Simulation summary

B2GP-PLYP-D3(BJ)//ωB97X-D3(BJ) gives gaseous CMe⁻ (triplet, anion of: methylcarbon) (remark: the singlet is spin-contaminated, so the true gap is probably about twice this) an electronic energy of the singlet relative to the triplet of 0.38 eV.

rev-vdW-DF2 gives the band of the antisymmetric B-H stretch of BH2 bonded to Si (one mode per cell) at the reacting site after the step BH3(g) → BH2* + H* (at an adatom and the nearest rest atom (bare Si and bare Si)) on clean Si(111)-2×2 with adatoms (supercell cross-section 1.5 nm²) (remark: the product may have lower forms) a mean length of the stretching bonds of 1.202 Å.

r2SCAN ΔSCF on r2SCAN+rVV10 geometries gives an N atom (in C9H17HfN2; bonded to 2 C and Hf, and to Hf of the surface; one of 2 alike) of the adsorbed product of the step O-H* + HfCp(NMe2)3 → O-Hf(C5H5)(NMe2)2* + HNMe2 on hydroxyl-covered monoclinic HfO₂(1̄11) with OH densities of 2.3 nm⁻² (terminal) and 2.3 nm⁻² (bridging) (surface concentration Γ = 0.76 nm⁻²) (remark: its lab check passed, but had no case like this; the product may have lower forms) a core-level N 1s binding energy (from the vacuum level of the adsorbate-free surface, calibrated to one measured line) of 403.07 eV.

RPBE predicts that Cl at the Cu(111)/Ta-terminated rock-salt TaN(111) coincidence interface (one solute per 0.72 nm² of interface, lattice-matched at 13:9 surface cells with a 13.9° twist, mismatch strain of -2.3% and -2.3% taken up by TaN) (remark: not checked against measurements; an idealized interface, with no sites tried inside the TaN; the partner has distorted) has a segregation energy from a substitutional site in bulk Cu (negative if bound) (most stable site) of -0.44 eV.